DFT results

compound, space group, method, density [g/cm³], energy above competing phases [meV/atom], cohesive energy [eV/atom]
Cs2TlAgF6, "Fm-3m, No. 225", r2SCAN, 5.98, -40, 3.48